Relaxed structures from a DFT study of these cases:
- an O vacancy with 2 Y in place of 2 Hf beside it near the interface of monoclinic HfO2(001) on amorphous SiO2
- an O vacancy near the interface of monoclinic HfO2(001) on amorphous SiO2

They can include metastable forms and reference structures, such as a clean host or a free molecule. Learned potentials proposed many of the starting structures, and made any amorphous part.

A periodic cell (Hf48O177Si39Y2, charge -2), relaxed in r2SCAN:
266
Lattice="11.4649 0 0 0.1224 11.5557 0 0 0 26.6217" pbc="T T T"
O 10.513 1.808 0.109
O 0.534 4.061 0.051
O 2.884 8.621 0.066
O 7.951 8.823 0.116
O 3.463 11.299 0.075
O 1.165 6.716 0.172
O 6.189 4.149 0.28
O 2.777 2.28 0.475
O 9.657 5.286 0.519
O 0.594 9.298 0.485
O 7.459 0.244 0.605
O 5.468 7.026 0.728
Hf 5.682 11.389 0.728
Hf 3.566 6.774 0.965
Hf 10.011 8.996 0.992
Hf 0.796 2.21 1.235
Hf 7.785 4.469 1.244
Hf 9.129 0.759 1.41
Hf 4.757 3.179 1.376
Hf 2.421 10.069 1.549
Hf 0.158 5.568 1.591
O 3.654 4.888 1.733
Hf 6.845 7.959 1.694
O 1.224 0.296 1.771
O 8.344 2.667 1.805
O 5.909 9.717 1.902
O 10.668 7.343 2.004
O 5.496 1.424 2.339
O 7.764 6.142 2.447
O 10.15 10.662 2.39
O 0.938 3.755 2.532
O 3.316 8.336 2.548
O 10.845 1.716 2.747
O 8.642 8.637 2.728
O 3.897 10.937 2.743
O 6.317 3.987 2.805
O 1.717 6.25 2.811
O 3.544 2.82 3.168
O 10.348 5.092 3.208
O 1.258 9.7 3.247
O 8.15 0.528 3.265
O 5.895 7.552 3.481
Hf 7.185 2.283 3.698
Hf 2.66 4.595 3.707
Hf 9.535 6.953 3.737
Hf 0.366 11.536 3.673
Hf 4.867 9.335 3.764
Hf 4 1.036 4.012
Hf 8.698 10.283 4.121
Hf 10.91 3.339 4.169
Hf 6.351 5.663 4.184
Hf 1.809 7.914 4.153
O 1.977 0.704 4.42
O 8.907 2.985 4.51
O 4.358 5.346 4.474
O 6.689 9.985 4.471
O 11.271 7.501 4.599
O 5.896 1.296 5.012
O 10.583 10.543 5.045
O 1.357 3.625 5.073
O 8.254 5.921 5.082
O 3.676 8.238 5.144
O 4.412 10.712 5.346
O 11.212 1.456 5.353
O 6.657 3.761 5.356
O 2.118 6.073 5.432
O 9.008 8.384 5.379
O 3.617 2.071 5.793
O 10.544 4.405 5.92
O 1.396 9.005 5.9
O 8.311 11.32 5.897
O 5.99 6.587 6.031
Hf 1.65 1.697 6.316
Hf 6.314 10.948 6.319
Hf 8.531 4.013 6.353
Hf 3.97 6.322 6.423
Hf 10.901 8.596 6.393
Hf 9.947 0.391 6.748
Hf 5.336 2.706 6.697
Hf 0.837 5.022 6.814
Hf 7.726 7.352 6.802
Hf 3.144 9.62 6.783
O 4.426 4.494 7.124
O 6.787 9.153 7.127
O 9.064 2.231 7.177
O 2.271 11.463 7.157
O 11.469 6.88 7.325
O 6.244 1.024 7.668
O 1.651 3.296 7.659
O 8.614 5.644 7.693
O 4.045 7.945 7.73
O 10.916 10.251 7.656
O 4.814 10.509 7.944
O 0.147 1.208 7.97
O 7.068 3.559 7.951
O 9.412 8.157 8.034
O 2.521 5.83 8.106
O 4.156 2.301 8.342
O 8.793 0.028 8.481
O 11.152 4.644 8.538
O 2.015 9.24 8.518
O 6.716 7.05 8.637
Hf 7.903 1.839 8.95
Hf 3.457 4.139 9.049
Hf 5.702 8.846 8.994
Hf 1.21 11.105 8.996
Hf 10.305 6.463 9.094
Hf 4.71 0.584 9.347
Hf 0.128 2.841 9.349
Hf 7.191 5.194 9.351
Hf 9.421 9.818 9.373
Hf 2.525 7.506 9.547
O 5.215 4.885 9.729
O 7.468 9.446 9.803
O 2.811 0.109 9.935
O 9.618 2.34 9.911
O 1.931 3.316 10.24
O 9.1 5.222 10.209
O 0.603 6.713 10.173
O 11.297 10.123 10.21
O 6.546 0.866 10.337
O 4.443 7.724 10.28
O 0.488 1.022 10.55
O 7.317 3.281 10.538
O 5.239 10.267 10.551
O 9.789 7.87 10.711
O 4.352 2.142 10.766
O 3.025 5.615 10.77
O 2.067 8.758 11.118
O 9.007 11.067 11.071
O 11.169 3.842 11.201
O 7.016 6.062 11.301
Hf 9.152 3.644 11.562
Hf 4.992 6.03 11.589
Hf 7.093 10.517 11.626
Y 2.431 1.546 11.685
Hf 10.658 0.033 11.813
Hf 1.315 4.887 11.818
Hf 0.151 8.253 11.778
Hf 5.991 2.277 11.896
Y 4.061 9.088 12.226
Hf 8.396 7.141 12.467
O 7.875 8.977 12.501
O 5.071 4.105 12.596
O 1.435 6.824 12.69
O 5.358 7.528 12.708
O 11.005 9.879 12.704
O 2.509 3.472 12.806
O 7.185 0.71 12.915
O 9.66 1.652 12.871
O 9.291 5.041 13.019
O 4.501 1.254 13.143
O 7.603 3.106 13.08
O 0.861 0.542 13.157
O 5.588 10.409 13.204
O 10.458 7.144 13.271
Si 3.768 4.103 13.59
O 0.369 4.759 13.586
Si 8.237 1.727 13.66
O 3.468 5.68 13.742
Si 2.67 7.182 13.78
Si 10.534 5.602 13.927
Si 4.955 0.052 14.146
O 8.064 6.957 14.436
O 1.448 9.76 14.379
Si 0.757 11.254 14.504
O 3.818 10.954 14.944
O 4.058 3.336 14.958
O 10.677 11.108 15.039
O 8.141 1.685 15.298
O 1.921 7.294 15.3
O 5.864 0.535 15.387
O 10.335 5.368 15.537
Si 1.45 8.777 15.694
O 8.837 9.214 15.658
O 1.45 0.365 15.767
Si 8.197 7.712 15.823
Si 10.212 9.936 16.072
Si 6.815 1.484 16.249
O 11.385 8.826 16.214
Si 2.88 11.079 16.252
Si 4.579 3.589 16.453
O 6.728 7.798 16.474
O 6.039 2.881 16.597
O 4.622 5.187 16.691
O 2.428 9.584 16.736
O 9.052 6.968 17.019
Si 10.241 5.88 17.058
O 3.454 2.962 17.433
O 3.451 0.318 17.477
O 0.169 6.557 17.534
O 10.055 10.632 17.512
O 7.135 0.783 17.679
O 4.52 7.727 17.689
Si 6.035 8.324 17.806
O 6.293 9.908 17.846
Si 4.164 6.154 17.904
O 9.996 4.736 18.236
O 2.61 5.985 18.222
Si 3.05 1.663 18.292
O 1.478 1.614 18.664
Si 6.967 11.103 18.701
Si 1.179 6.433 18.773
Si 9.971 10.705 19.104
O 5.029 5.623 19.171
O 6.607 7.738 19.225
O 8.378 10.752 19.446
O 10.657 0.459 19.582
O 3.935 1.746 19.633
O 1.31 7.831 19.557
Si 10.7 4.449 19.695
O 0.597 5.318 19.787
O 10.701 9.451 19.845
O 5.853 11.37 19.841
Si 0.382 1.509 19.859
O 11.092 2.917 19.956
Si 6.12 6.43 20.036
O 7.375 5.476 20.326
Si 0.683 9.005 20.443
O 1.759 10.229 20.429
Si 4.771 0.818 20.647
O 9.773 4.856 20.958
O 1.179 1.09 21.231
O 5.821 1.739 21.447
O 5.401 6.803 21.451
O 3.645 0.047 21.557
Si 8.305 5.026 21.566
Si 2.163 11.302 21.592
O 5.187 4.189 21.974
O 0.52 8.536 21.994
O 7.718 3.606 22.147
Si 6.219 2.999 22.353
Si 5.003 5.693 22.559
O 8.28 6.206 22.698
O 1.69 10.633 23.013
O 3.518 5.826 23.113
Si 0.729 9.341 23.388
O 5.989 5.824 23.835
O 6.042 2.44 23.867
O 10.754 9.798 23.934
Si 7.378 6.601 24.008
O 10.114 0.682 24.332
O 7.089 8.158 24.273
O 11.239 2.953 24.418
O 1.702 4.65 24.358
O 8.265 10.393 24.501
O 3.53 1.404 24.571
Si 3.208 5.155 24.569
O 1.333 8.403 24.559
O 10.701 5.471 24.744
Si 9.793 10.746 24.808
Si 4.804 2.404 24.891
O 4.146 3.87 24.903
Si 0.325 4.331 25.07
Si 11.098 1.576 25.21
O 8.143 6.009 25.309
Si 7.263 9.403 25.322
O 1.13 1.007 25.633
O 3.45 6.198 25.715
O 5.931 10.184 25.735
Si 9.691 6.2 25.775
Si 2.759 1.06 25.964
O 10.142 7.711 25.988
Si 1.384 8.2 26.169
O 5.226 1.818 26.355
O 9.977 10.741 26.418

A periodic cell (Hf48O177Si39Y2), relaxed in HSE06:
266
Lattice="11.4649 0 0 0.1224 11.5557 0 0 0 26.6217" pbc="T T T"
O 10.513 1.813 0.128
O 0.528 4.072 0.071
O 2.891 8.638 0.092
O 7.952 8.825 0.122
O 3.463 11.316 0.109
O 1.2 6.729 0.231
O 6.171 4.15 0.318
O 2.783 2.295 0.499
O 9.628 5.295 0.529
O 0.598 9.296 0.512
O 7.465 0.255 0.624
O 5.483 7.027 0.739
Hf 5.698 11.394 0.689
Hf 3.58 6.784 0.937
Hf 10.011 9.001 0.991
Hf 0.797 2.219 1.242
Hf 7.765 4.481 1.27
Hf 9.13 0.775 1.424
Hf 4.726 3.188 1.384
Hf 0.135 5.58 1.603
Hf 2.405 10.077 1.568
Hf 6.832 7.99 1.701
O 1.215 0.305 1.808
O 8.321 2.676 1.839
O 3.634 4.917 1.774
O 5.864 9.729 1.91
O 10.651 7.353 2.042
O 5.466 1.441 2.36
O 10.129 10.676 2.416
O 7.741 6.158 2.48
O 0.902 3.767 2.55
O 3.28 8.331 2.58
O 8.625 8.65 2.747
O 10.835 1.725 2.764
O 6.299 4.003 2.835
O 3.851 10.929 2.799
O 1.654 6.241 2.883
O 3.495 2.82 3.164
O 10.309 5.098 3.222
O 8.136 0.539 3.287
O 1.23 9.702 3.271
O 5.868 7.56 3.494
Hf 7.157 2.282 3.694
Hf 2.629 4.596 3.713
Hf 9.509 6.955 3.74
Hf 0.341 11.534 3.679
Hf 4.83 9.331 3.773
Hf 3.962 1.044 4.006
Hf 8.669 10.293 4.124
Hf 10.872 3.348 4.169
Hf 6.312 5.676 4.189
Hf 1.773 7.917 4.167
O 1.942 0.708 4.463
O 8.87 3.003 4.536
O 4.322 5.345 4.522
O 6.657 10.005 4.482
O 11.237 7.505 4.65
O 5.851 1.299 5.029
O 1.305 3.638 5.099
O 8.208 5.932 5.121
O 10.544 10.551 5.077
O 3.638 8.239 5.185
O 11.176 1.466 5.374
O 6.62 3.76 5.378
O 8.974 8.386 5.405
O 4.378 10.706 5.376
O 2.087 6.078 5.486
O 3.576 2.115 5.775
O 10.5 4.431 5.935
O 1.362 9.027 5.928
O 8.275 11.323 5.923
O 5.955 6.589 6.059
Hf 1.619 1.718 6.309
Hf 8.494 4.035 6.348
Hf 6.28 10.964 6.304
Hf 3.941 6.321 6.433
Hf 10.87 8.618 6.4
Hf 9.906 0.414 6.748
Hf 5.29 2.719 6.673
Hf 0.781 5.045 6.818
Hf 7.696 7.358 6.798
Hf 3.105 9.635 6.792
O 6.723 9.143 7.117
O 9 2.248 7.191
O 4.384 4.494 7.18
O 2.254 11.487 7.209
O 11.45 6.914 7.395
O 6.187 1.058 7.679
O 1.592 3.329 7.686
O 10.877 10.276 7.691
O 8.575 5.66 7.752
O 3.98 7.942 7.792
O 0.108 1.226 7.971
O 7.013 3.604 7.976
O 4.787 10.526 7.963
O 9.372 8.171 8.059
O 2.478 5.827 8.152
O 4.05 2.266 8.302
O 8.766 0.07 8.513
O 11.062 4.668 8.555
O 1.972 9.247 8.555
O 6.665 7.057 8.664
Hf 7.837 1.861 8.928
Hf 3.392 4.079 9.041
Hf 5.693 8.856 8.956
Hf 1.162 11.125 8.997
Hf 10.249 6.48 9.103
Hf 4.645 0.61 9.325
Hf 0.038 2.856 9.332
Hf 7.139 5.208 9.365
Hf 9.394 9.849 9.367
Hf 2.475 7.486 9.503
O 7.424 9.527 9.75
O 5.136 4.932 9.787
O 9.534 2.386 9.905
O 2.789 0.055 10.043
O 11.262 10.162 10.238
O 6.446 0.911 10.348
O 1.83 3.359 10.252
O 8.969 5.358 10.341
O 0.558 6.671 10.266
O 4.41 7.792 10.37
O 0.437 1.048 10.53
O 7.25 3.336 10.547
O 5.204 10.27 10.534
O 4.273 2.275 10.714
O 9.772 7.931 10.732
O 2.952 5.632 10.776
O 1.989 8.761 11.116
O 8.967 11.019 11.124
O 11.075 3.863 11.179
O 6.818 6.211 11.405
Hf 4.853 6.023 11.51
Hf 9.082 3.624 11.582
Hf 7.045 10.511 11.613
Y 2.36 1.602 11.658
Hf 10.628 0.031 11.819
Hf 1.221 4.898 11.759
Hf 0.115 8.263 11.821
Hf 5.904 2.311 11.881
Y 3.859 9.357 11.963
Hf 8.437 7.098 12.38
O 7.58 8.822 12.384
O 4.922 4.224 12.659
O 10.991 9.883 12.737
O 9.572 1.678 12.812
O 2.445 3.466 12.803
O 1.54 6.881 12.803
O 7.114 0.699 12.897
O 4.09 7.393 13.005
O 0.806 0.63 13.114
O 4.464 1.224 13.053
O 7.501 3.093 13.066
O 9.225 5.006 13.052
O 10.48 7.081 13.205
O 5.475 10.373 13.155
O 0.331 4.768 13.523
Si 8.165 1.721 13.638
Si 3.669 3.987 13.704
Si 2.773 6.865 13.833
Si 10.489 5.563 13.924
Si 4.965 0.065 14.11
O 3.173 5.394 14.281
O 1.621 9.931 14.268
O 8.102 6.988 14.361
Si 0.831 11.38 14.495
O 4.12 3.137 14.98
O 3.867 11.034 14.988
O 10.799 11.116 15.084
O 2.449 7.652 15.196
O 5.921 0.561 15.298
O 8.165 1.689 15.263
O 10.356 5.333 15.523
Si 1.627 8.959 15.592
O 8.966 9.181 15.558
O 1.537 0.557 15.694
Si 8.254 7.716 15.766
O 11.542 8.738 15.949
Si 10.349 9.85 16.016
Si 6.85 1.468 16.231
Si 2.925 11.262 16.269
O 6.794 7.864 16.411
Si 4.631 3.559 16.462
O 6.085 2.852 16.618
O 4.684 5.165 16.623
O 2.389 9.799 16.748
Si 10.262 5.854 17.049
O 9.087 6.952 16.957
O 3.512 0.452 17.49
O 3.51 3.053 17.506
O 0.193 6.539 17.494
O 10.233 10.379 17.516
O 7.186 0.724 17.62
O 4.577 7.693 17.608
Si 4.201 6.128 17.841
Si 6.081 8.3 17.771
O 6.299 9.885 17.869
O 2.636 6.006 18.135
O 10.011 4.715 18.214
Si 3.102 1.759 18.363
O 1.529 1.685 18.689
Si 1.205 6.393 18.739
Si 7.014 11.08 18.686
O 5.042 5.588 19.112
Si 10.05 10.627 19.085
O 6.645 7.668 19.164
O 8.449 10.719 19.365
O 10.728 0.415 19.461
O 1.297 7.762 19.571
O 3.993 1.785 19.691
Si 10.717 4.408 19.674
O 0.642 5.234 19.711
Si 0.401 1.486 19.844
O 5.926 11.41 19.827
O 10.732 9.426 19.935
O 11.064 2.869 19.96
Si 6.131 6.38 19.992
O 7.377 5.425 20.306
O 1.812 10.146 20.443
Si 0.718 8.942 20.483
Si 4.822 0.81 20.668
O 9.793 4.857 20.923
O 1.187 1.018 21.202
O 5.391 6.763 21.392
O 3.677 0.012 21.528
O 5.861 1.699 21.51
Si 8.325 5.01 21.544
Si 2.198 11.25 21.577
O 5.218 4.163 21.981
O 0.565 8.484 22.035
O 7.751 3.597 22.156
Si 6.257 2.986 22.375
Si 5.016 5.676 22.528
O 8.295 6.205 22.659
O 1.728 10.605 23.011
O 3.534 5.796 23.096
Si 0.763 9.325 23.403
O 6.001 5.854 23.797
O 6.066 2.455 23.901
Si 7.4 6.609 23.965
O 10.794 9.803 23.952
O 7.122 8.165 24.256
O 10.139 0.683 24.352
O 11.244 2.963 24.44
O 1.717 4.649 24.381
O 8.297 10.391 24.508
O 3.54 1.412 24.593
Si 3.225 5.153 24.559
O 1.347 8.4 24.595
O 10.723 5.483 24.77
Si 9.823 10.745 24.814
Si 4.815 2.412 24.901
O 4.156 3.874 24.929
Si 0.338 4.338 25.085
Si 11.105 1.589 25.228
O 8.159 6.016 25.269
Si 7.288 9.399 25.308
O 1.139 1.043 25.682
O 3.461 6.205 25.702
O 5.959 10.184 25.728
Si 9.686 6.197 25.776
Si 2.773 1.078 25.985
O 10.152 7.698 26.029
Si 1.393 8.204 26.195
O 5.22 1.82 26.372
O 9.985 10.74 26.432

A periodic cell (Hf48O177Si39Y2), relaxed in HSE06:
266
Lattice="11.4649 0 0 0.1224 11.5557 0 0 0 26.6217" pbc="T T T"
O 10.505 1.833 0.112
O 0.528 4.083 0.059
O 2.89 8.641 0.102
O 7.951 8.833 0.102
O 3.462 11.33 0.089
O 1.181 6.74 0.225
O 6.18 4.152 0.307
O 2.797 2.306 0.507
O 9.645 5.313 0.514
O 0.602 9.319 0.513
O 7.469 0.268 0.613
Hf 5.705 11.411 0.666
O 5.456 7.026 0.772
Hf 3.549 6.785 0.98
Hf 10.012 9.023 0.977
Hf 0.796 2.24 1.222
Hf 7.775 4.495 1.252
Hf 9.133 0.797 1.409
Hf 4.743 3.195 1.379
Hf 0.137 5.592 1.588
Hf 2.421 10.107 1.554
Hf 6.832 8.001 1.676
O 1.216 0.328 1.784
O 8.328 2.695 1.821
O 3.641 4.9 1.772
O 5.87 9.745 1.889
O 10.646 7.364 2.013
O 5.485 1.459 2.354
O 10.139 10.701 2.402
O 0.921 3.786 2.543
O 7.756 6.179 2.459
O 3.3 8.37 2.577
O 10.838 1.753 2.738
O 8.63 8.678 2.725
O 6.318 4.028 2.825
O 1.703 6.277 2.817
O 3.869 10.97 2.785
O 3.548 2.85 3.218
O 10.332 5.124 3.221
O 8.15 0.566 3.281
O 1.251 9.741 3.256
O 5.903 7.594 3.493
Hf 0.229 0.008 3.653
Hf 7.157 2.303 3.688
Hf 2.643 4.622 3.694
Hf 9.512 6.981 3.714
Hf 4.855 9.362 3.749
Hf 3.983 1.06 4.029
Hf 1.787 7.946 4.131
Hf 8.681 10.315 4.104
Hf 10.877 3.363 4.153
Hf 6.33 5.7 4.171
O 1.954 0.771 4.432
O 8.872 3.043 4.509
O 4.337 5.402 4.482
O 6.674 10.037 4.467
O 11.248 7.556 4.581
O 5.873 1.326 5.035
O 10.559 10.571 5.047
O 1.323 3.649 5.095
O 8.227 5.948 5.105
O 3.659 8.262 5.162
O 11.173 1.482 5.329
O 4.397 10.732 5.348
O 6.617 3.784 5.382
O 2.087 6.095 5.417
O 8.984 8.403 5.382
O 3.61 2.067 5.889
O 10.515 4.418 5.938
O 1.381 9.025 5.892
O 8.298 11.331 5.921
O 5.974 6.612 6.047
Hf 1.613 1.75 6.284
Hf 8.498 4.069 6.331
Hf 10.885 8.644 6.348
Hf 6.299 10.986 6.297
Hf 3.949 6.376 6.378
Hf 9.925 0.439 6.713
Hf 5.324 2.754 6.723
Hf 0.79 5.087 6.777
Hf 7.714 7.376 6.785
Hf 3.131 9.664 6.751
O 9.013 2.267 7.148
O 4.373 4.538 7.131
O 6.762 9.164 7.115
O 2.217 11.486 7.111
O 11.373 6.896 7.268
O 10.898 10.302 7.642
O 6.223 1.066 7.669
O 1.657 3.38 7.696
O 8.587 5.68 7.738
O 4.02 7.979 7.763
O 0.138 1.299 7.916
O 4.807 10.528 7.923
O 7.04 3.639 7.971
O 2.465 5.933 8.047
O 9.388 8.202 8.058
O 8.843 0.102 8.523
O 4.254 2.416 8.545
O 1.973 9.269 8.473
O 11.149 4.728 8.588
O 6.692 7.072 8.657
Hf 7.917 1.898 8.901
Hf 5.698 8.848 8.945
Hf 1.133 11.115 8.895
Hf 3.35 4.229 8.964
Hf 10.266 6.53 9.074
Hf 4.713 0.577 9.335
Hf 0.151 2.909 9.332
Hf 7.144 5.237 9.376
Hf 9.391 9.855 9.357
Hf 2.49 7.572 9.462
O 2.762 0.025 9.849
O 5.139 4.952 9.786
O 7.44 9.517 9.768
O 9.632 2.437 9.905
O 0.54 7.034 10.024
O 11.256 10.153 10.206
O 6.637 0.887 10.266
O 2.002 3.233 10.275
O 9.008 5.371 10.317
O 0.418 1.048 10.439
O 4.423 7.782 10.366
O 7.344 3.364 10.516
O 5.23 10.269 10.489
O 2.893 5.616 10.645
O 9.726 7.936 10.824
O 4.392 1.611 11.085
O 2.033 8.855 11.083
O 11.255 3.872 11.237
O 8.989 10.956 11.155
O 6.798 6.226 11.462
Y 2.294 1.362 11.577
Hf 9.218 3.716 11.556
Hf 4.801 5.974 11.559
Hf 7.049 10.539 11.599
Hf 10.633 0.102 11.724
Hf 6.147 2.275 11.807
Hf 0.168 8.243 11.764
Hf 1.526 4.65 11.987
Y 3.865 9.409 11.963
O 5.112 4.034 12.411
Hf 8.398 7.154 12.452
O 7.441 8.86 12.482
O 1.57 6.828 12.61
O 11.154 9.963 12.732
O 7.223 0.722 12.899
O 9.714 1.606 12.893
O 2.567 3.078 12.871
O 0.842 0.393 13.015
O 7.73 3.106 13.021
O 9.366 5.096 13.019
O 4.134 7.532 13.005
O 5.293 10.857 12.985
O 3.351 5.268 13.329
O 10.546 7.184 13.297
Si 3.99 3.531 13.536
O 4.893 1.951 13.568
O 0.449 4.808 13.623
Si 2.826 6.777 13.628
Si 8.286 1.72 13.665
Si 10.597 5.644 13.947
O 1.696 9.468 14.013
Si 0.579 10.777 14.124
Si 4.954 0.401 14.151
O 8.033 6.93 14.408
O 3.466 0.083 14.653
O 10.589 10.609 14.924
O 3.947 3.634 15.117
O 2.478 7.248 15.127
O 8.11 1.685 15.281
O 5.912 0.367 15.438
O 10.426 5.379 15.538
Si 1.867 8.713 15.474
O 1.253 11.489 15.519
Si 8.169 7.428 15.921
O 9.185 8.685 15.989
Si 2.755 11.233 15.98
O 0.401 8.657 16.122
Si 10.501 9.573 16.153
Si 6.809 1.434 16.264
O 2.907 9.633 16.298
O 6.715 7.831 16.466
O 5.986 2.811 16.551
Si 4.594 3.659 16.573
O 4.769 5.224 16.907
Si 10.138 5.636 17.109
O 8.706 6.371 17.053
O 3.167 0.478 17.251
O 3.479 3.06 17.571
O 10.442 10.341 17.553
O 7.165 0.77 17.689
O 11.343 6.559 17.685
O 4.475 7.765 17.677
Si 5.994 8.338 17.801
O 6.264 9.92 17.85
O 2.469 6.061 18.019
Si 4.068 6.221 17.976
O 10.084 4.393 18.181
Si 2.979 1.705 18.278
O 1.436 1.754 18.723
Si 7.036 11.061 18.695
Si 1.068 6.365 18.761
Si 10.102 10.585 19.096
O 6.541 7.736 19.216
O 8.491 10.646 19.278
O 4.743 5.799 19.381
O 10.718 0.388 19.537
O 3.946 1.499 19.528
O 1.258 7.699 19.627
Si 10.703 4.297 19.707
O 0.622 5.143 19.719
Si 0.389 1.455 19.927
O 6.031 11.339 19.925
O 10.728 9.394 19.999
Si 6.017 6.489 20.094
O 11.04 2.81 20.195
O 7.241 5.466 20.286
Si 0.71 8.896 20.53
O 1.828 10.079 20.469
Si 4.813 0.728 20.631
O 9.693 4.885 20.824
O 1.24 0.959 21.228
O 5.727 1.794 21.407
Si 8.238 5.024 21.479
O 5.447 6.89 21.563
Si 2.234 11.185 21.596
O 3.836 11.492 21.55
O 5.174 4.249 22.005
O 7.687 3.596 22.074
O 0.563 8.443 22.078
Si 6.183 3.022 22.319
Si 5.012 5.742 22.616
O 8.243 6.187 22.631
O 1.758 10.563 23.034
O 3.523 5.87 23.16
Si 0.771 9.306 23.426
O 6.027 2.442 23.834
O 5.997 5.843 23.892
Si 7.398 6.609 23.964
O 10.807 9.808 23.964
O 7.131 8.172 24.237
O 10.147 0.691 24.335
O 11.216 2.985 24.427
O 1.724 4.624 24.373
O 8.304 10.401 24.491
O 3.524 1.429 24.581
Si 3.217 5.159 24.589
O 1.354 8.382 24.61
O 10.747 5.516 24.757
Si 9.827 10.757 24.805
Si 4.81 2.418 24.875
O 4.165 3.885 24.925
Si 0.336 4.349 25.07
Si 11.096 1.61 25.214
O 8.184 6.034 25.259
Si 7.292 9.408 25.286
O 1.136 1.086 25.681
O 5.965 10.197 25.709
O 3.434 6.18 25.759
Si 9.707 6.224 25.764
Si 2.773 1.099 25.98
O 10.16 7.728 26.012
Si 1.392 8.215 26.208
O 5.227 1.826 26.346
O 9.984 10.761 26.422
